contact between two (001) faces of CoSi in the B20 structure with 7.8 oxygen atoms per square nanometer in between, bottom-up layer sequence, 0° between close-packed rows by LDA + Landauer transport (remark: the same calculation in r2SCAN missed its lab check on sharp joins of pure metals; an idealized interface; sensitive to the cell, as the crystal has few channels; its magnetic state is unsure; a lower structure may exist) => spin-resolved specific resistance (spin up) 54.9 fΩ m², spin-resolved specific resistance (spin down) 68.2 fΩ m²
isolated neutral Ar–V atom pair, lowest-lying state found, rV(r)/(Z_1Z_2) in atomic units by scalar-relativistic r²SCAN (remark: not checked against measurements; r2SCAN's free V atom has a configuration that isn't the lowest in CCSD(T)) => screening function at r = 2.4 Å 8.27e-05, screening function at r = 2.6 Å 3.38e-05, screening function at r = 2.8 Å 1.25e-05
monoclinic (P21/c) HfO2 with Al on 6.25% of the cation sites, Sc on 6.25% of the cation sites and compensating vacancies on 3.12% of the O sites, stress-free, one quasi-random Hf28Al2Sc2O62 cell by HSE06 hybrid DFT => one third of the trace of the static dielectric tensor at fixed strain 17.6, smallest eigenvalue of the static εr tensor at zero strain change 15.1, intermediate principal static dielectric constant (strain-clamped) 17.8, largest principal static εr at constant strain 19.8
monoclinic ZrO2 in P21/c, vacancy of Zr, net spin 0 μB at charge -2 and 1 μB at charge -3, in a metastable form at charge -3 by DD-r²SCAN (remark: one charge is never the lowest (negative U)) => mass-weighted structural difference ΔQ = (Σ mi ΔR_i²)^½ between charge states -2 and -3 6.92 amu^½ Å, max. atomic displacement, -2/-3 1.20 angstrom
CHF3 on the bare In2O3(111) surface, bixbyite structure, non-dissociative adsorption, θ = 0.56 nm⁻² by r²SCAN+rVV10 => Bader net charge on the adsorbed molecule or its fragments -0.03 e, shift in the local vacuum level above the surface upon adsorption -0.09 eV
a-InGaZnO4 cooled at a rate of 270 × 10¹² K/s, In atom (with a share of the trapped electrons; neighbours O at 2.08, 2.13, 2.21 and 2.30 Å; nearest metal Zn at 2.96 Å; 1.92 Å from the defect) at an O vacancy (charge 0; the missing O was bonded to 2 In and 2 Zn; nearest metals Zn at 1.7 Å, In at 1.9 Å, In at 2.1 Å, Zn at 2.6 Å and Zn at 3.2 Å) by HSE06 ΔSCF on r²SCAN geometries (remark: not checked against measurements; a learned potential made the glass) => In 3d binding energy relative to the average for indium in the defect-free film -0.27 eV
amorphous In-Ga-Zn-O (In:Ga:Zn = 2:1:1), metal with a share of the trapped electrons at an O vacancy holding one H (charge -1; with two electrons trapped on metals) by HSE06 ΔSCF on r²SCAN geometries (remark: not checked against measurements; a learned potential made the glass; most sites may ionize in a larger cell; some sites aren't minima in HSE06; some sites include a lasting rearrangement of the glass; most sites are probably less stable than at charge +1) => dispersion (1 s.d.) of indium 3d core-level shifts among the 17 such sites occupied by indium 0.22 eV
the gas-phase dissociative electron attachment e⁻ + TaF5(NH3) → TaF5⁻ + NH3 by ωB97M-V//ωB97X-D3(BJ) (remark: not checked against measurements) => thermodynamic threshold (T = 0 K) 0.13 eV
methylated amorphous SiO2 (a model of SiOCH), with 2.8 Si-CH3 and 1.4 OH per nm², carrying the product of O-H* + Ru(dmbd)(CO)3 → O-Ru(CO)3(dmbd·H)*, H2 adsorbed, supercell area of 1.45 nm² by r²SCAN+rVV10 (remark: not checked against measurements; one patch of a glass that a learned potential made; the slab may have a lower form) => molecular adsorption energy (negative if bound) -0.07 eV
substitutional N at the O site in a-InGaZnO with In:Ga:Zn = 2:3:1, at an O site originally bonded to Ga at 1.86 Å, In at 2.05 Å, Ga at 2.23 Å, Fermi level at the conduction band minimum, against ½N2 and ½O2 by HISS (remark: a learned potential made the glass; not checked against measurements, and a related check on crystals missed; a single hole may be bound too weakly; one site in one model; may include the glass's own relaxation) => energy required to form the defect in charge state 0 4.61 eV
perovskite SrTiO3 with 1 Mg for Ti and 2 La for Sr in 8 formula units, lowest arrangement found, stress-free, space group P1, pseudocubic axes a ≤ b ≤ c, single domain at 0 K and fixed strain by r²SCAN+rVV10 with PBEsol's Born charges and ε∞ (remark: this method missed its lab check; functionals disagree on how polar it is; the cell is polar, so this may be a frozen ferroelectric's response; omits the quantum motion that keeps real SrTiO3 non-polar) => average static dielectric constant 186, static dielectric tensor component εaa 255, εb(0) 156, static dielectric constant along c 147
the reaction CH3CH* → CH3C* + H* on Si-terminated Mo3Si(110) by rev-vdW-DF2 (remark: not checked against measurements) => reaction energy for separately adsorbed reactants and products 0.23 eV
wurtzite ZnO, N–vacancy complex (NO–VO), charge +2, spin 1/2, about Cs symmetry, nucleus: Zn with 1 N at 1.88 Å and 2 O at 1.89 Å, 1.88 Å from the atom with the most spin by DD-PBE0 on HSE06 geometries (remark: the isotropic part lacks core polarization) => isotropic hyperfine coupling constant of ⁶⁷Zn -35.9 MHz, axial component (A∥ − A_iso)/2 of the ⁶⁷Zn hyperfine tensor -3.47 MHz
CuAu-type InGaAs2, Ti atom occupying a Ga lattice site (TiGa), atomically ordered alloy, global-minimum geometry for each charge state q by r2SCAN meta-GGA (remark: not checked against measurements) => lowest principal elastic dipole moment at charge 0 (positive sign: defect expands the lattice) 0.2 eV, second-largest principal component of the elastic dipole tensor for charge state 0 (positive if the defect expands the lattice) 2.7 eV, highest principal component of the elastic dipole tensor, P_max (charge state 0, positive for expansion of the host) 2.7 eV
interstitial C near the interface of SiO2 on the polar faces of 4H-SiC, 0.9 Å into the amorphous SiO2 from interface 1, the Si face, (0001), of 4H-SiC against SiO2, bonded to 1 C + 1 O + 1 Si at charge +2, bonded to 1 C + 2 Si at charge -2 by HSE06 hybrid DFT (remark: one site in one model; the defect moves or rebonds away from this site; this method missed its lab check; includes rebonding) => optical transition level for charge +1 → 0 above EV of 4H-SiC 2.34 eV, E_relax after vertical transition (+1 → 0) 0.73 eV, mass-weighted atomic displacement on charge capture or emission, ΔQ (+1/0) 8.6 amu^½ Å
wurtzite GaN, Y–vacancy complex (YGa–VGa), at the lowest point of the migration energy curve by r2SCAN meta-GGA (remark: a rival form or path lies close; not checked against measurements) => minimum eigenvalue of the elastic dipole tensor P(q = -3), electron chemical potential at the VBM (positive for a defect that expands the host) 0.5 eV, second-largest principal value of the elastic dipole tensor Pij at q = -3 with the Fermi level at the valence band edge (positive sign for expansion) 19.6 eV, largest elastic dipole eigenvalue at charge -3, Fermi energy at the valence-band maximum (positive if the lattice expands) 23.3 eV
bare NiSi(010), in the setting Pnma, whose b is the shortest axis, As atom (in AsH; bonded to H, and to Si and 2 Ni of the surface) of reacted AsH3 (split into AsH (on Ni and Si) and 2 × H (on Si)), coverage 0.89 per nm² by r²SCAN ΔSCF on r²SCAN+rVV10 geometries (remark: its lab check passed, but had no case like this; the thin slab distorts; the surface is metastable, as it has a lower form; its calibration, in a metal, may not carry over; other products may be lower) => As 3d5/2 core-level binding energy (CLBE, Fermi-level reference, aligned to one measured peak) 40.91 eV
amorphous Si3N4 with surface densities of 4.3 NH2 and 4.3 NH per nm², reaction [CH2O3S]H* + RuO4 → [CH2O3S]ORuO2(OH)* at a full inhibitor layer of methanesulfonic acid (bound by MeSO3H + NH2* → CH3SO3* + NH3; 3.4 per nm²), cell footprint 1.16 nm², gas pressure set to 10 Pa by transition-state theory on HSE06-D3(BJ)//r²SCAN+rVV10 (remark: not checked against measurements; an unconfirmed saddle; its edge-sharing tetrahedra may be unusually reactive; one patch of a glass that a learned potential made; the slab has a lower form; with estimated vibrations) => log₁₀ of the net reaction rate per surface site (s⁻¹) at 150 °C, side reactions ignored -13.4, log₁₀ of the net reaction rate per surface site (s⁻¹) at 250 °C, side reactions ignored -10.9, log₁₀ of the net reaction rate per surface site (s⁻¹) at 350 °C, side reactions ignored -9.1
dissociative attachment of a free electron to ClOF (gas phase, products ClO⁻ and F) by PBE0-D3(BJ)//ωB97X-D3(BJ) (remark: not checked against measurements) => thermodynamic threshold (T = 0 K) -0.56 eV
polar dissociation of an isolated BH2(NH3) molecule to BH2⁻ and NH3⁺ by electron impact by ωB97M-V//ωB97X-D3(BJ) (remark: not checked against measurements; a ground state's spin is unsure) => thermodynamic threshold (T = 0 K) 11.15 eV
SiCl3CH3(a) → CH3(a) + SiCl3(a) on the copper (111) surface by optB88-vdW//rev-vdW-DF2 (remark: the same calculation in rev-vdW-DF2 missed its lab check; a lower path, on which other bonds change too, may exist; only an estimate, as no saddle converged; further bonds break past the saddle) => transition-state energy relative to the adsorbed reactant 1.67 eV, saddle-point energy with respect to the gaseous reactant 1.14 eV
amorphous In-Ga oxide (In:Ga = 1:5), Ga atom (neighbours O at 1.88, 1.89, 1.90, 1.95 and 2.01 Å; nearest metal Ga at 2.83 Å; 4.64 Å from the defect) at interstitial H (charge 0; as a hydroxyl; nearest metals Ga at 2.1 Å, Ga at 2.4 Å, In at 2.7 Å, Ga at 2.7 Å and Ga at 3.3 Å) by LAK on r²SCAN geometries (remark: not checked against measurements; a learned potential made the glass; the isotropic part lacks core polarization; this form is never the stable one in HSE06) => isotropic component of the ⁶⁹Ga hyperfine coupling tensor 97.0 MHz, smallest-magnitude principal component of the ⁶⁹Ga HFC tensor 93.0 MHz, ⁶⁹Ga hyperfine tensor eigenvalue of second-largest magnitude 94.0 MHz, gallium-69 principal hyperfine parameter A of largest magnitude 104 MHz
Si0.5Ge0.5(100)-(2×1):Cl (one Cl per dimer atom), etch step (*Ge)SiCl3 + *Ge-Cl → *Ge-*Ge + SiCl4(g), where the two that stay were already bonded before the step (SiCl4 leaving, with a neighbour's Cl; once the site has reacted with 2 HCl), Si site with initial Si-Cl bond lengths of 2.03, 2.03 and 2.04 Å and Si-Ge of 2.43 Å, cleavage of the 2.43 Å bond, 1.22 nm² surface cell by transition-state theory on HSE06-D3(BJ)//r²SCAN+rVV10 with a ωB97M-V cluster correction (remark: r2SCAN+rVV10 missed its lab check on barriers; includes the strain of a crowded layer; one random arrangement of the alloy) => log10 rate constant for passage through the transition state (s⁻¹, T = 25 °C) -9.4, log10 rate constant for passage through the transition state (s⁻¹, T = 250 °C) 0.3, log10 rate constant for passage through the transition state (s⁻¹, T = 600 °C) 5.4
gaseous RuFCl2, name: dichlorofluororuthenium by ωB97M-V//ωB97X-D3(BJ) (remark: not checked against measurements; a ground state's spin is unsure) => adiabatic ionization energy 10.02 eV
CaF2 in #225, Al atom occupying a Ca lattice site (AlCa) by r²SCAN with HSE06 band edges (remark: this method missed its lab check on levels) => 0–0 transition energy for hole capture starting from charge state -1 7.82 eV, lattice reorganization energy λ (h⁺ capture, initial q = -1) 3.00 eV, mean phonon energy ħω for hole capture at q = -1 32 meV, HR factor S, lower limit (h⁺ capture, charge state -1) 93.2, classical hole capture barrier from the configuration coordinate diagram (initial charge -1) 1.93 eV, emission FWHM at room temperature for hole capture in charge state -1 0.98 eV
Mo monomer on Co(0001) with a quarter of the first-layer atoms replaced by Ni by r²SCAN+rVV10 (remark: not checked against measurements; functionals disagree on its spin; the added element's arrangement is assumed) => Ea for hopping along the fast-diffusion direction 0.273 eV
hexagonal La2O3 in #164, O-site vacancy (VO), O site, CN = 6 (La), d_avg = 2.73 Å, M = 1 μB (q = +1), 0 μB (q = 0) by r2SCAN meta-GGA => mass-weighted structural difference ΔQ = (Σ mi ΔR_i²)^½ between charge states +1 and 0 1.92 amu^½ Å, max. atomic displacement, +1/0 0.07 angstrom
reaction Rh(CH2CHCHCH2)(Cp)* → Rh(CH2CHCHCH2)* + (Cp)* on Rh(211) by optB88-vdW//rev-vdW-DF2 (remark: this method puts whole depositions too far uphill) => reaction energy for separately adsorbed reactants and products -1.20 eV
pristine RuAl (110) facet, surface Al atom (bonded to 6 Ru and Al, and to N and Si of the adsorbate; 0.2 Å above the adsorbate-free surface's top heavy atom) beside reacted SiH3(NEt2) (split into C4H11NSi (on Al and Ru) and 2 × H (on Ru)), at a coverage of 1.00/nm² by RPBE ΔSCF on r²SCAN+rVV10 geometries (remark: its lab check passed, but had no case like this; other products may be lower) => Al 2p3/2 relative binding energy (substrate line set to zero) 0.63 eV
Ir(111) with adsorbed SiO by rev-vdW-DF2 (remark: this method missed its lab check on binding energies) => free energy of adsorption with harmonic vibrational contributions at 200 °C and 10 Pa -1.76 eV, free energy of adsorption with harmonic vibrational contributions at 300 °C and 10 Pa -1.53 eV, free energy of adsorption with harmonic vibrational contributions at 400 °C and 10 Pa -1.29 eV
gaseous Ru(Me-amd), name: (N,N'-dimethylacetamidinato)ruthenium by PBE0-D3(BJ)//ωB97X-D3(BJ) (remark: not checked against measurements; a ground state's spin is unsure) => adiabatic ionization energy 5.60 eV, vertical EA 0.47 eV, adiabatic electron affinity 0.58 eV
[Al(C2H3O3)(H2O)4]2+ (solvent: water), octahedral, singlet, ligand bound by 1 alcohol OH and 1 carboxyl O, protonated at coordinated alcohol O; ligand, in any protonation state: glycolate by B3LYP-D4/C-PCM with 12 explicit outer waters => average distance from aluminum to the coordinated carboxyl oxygen 1.870 angstrom, mean bond length from Al to the ligand's alcohol OH 1.920 Å, Al–water bond distance (avg.) 1.912 angstrom, nHB donated to outer-shell waters 9, count of accepted hydrogen bonds from outer-sphere water 2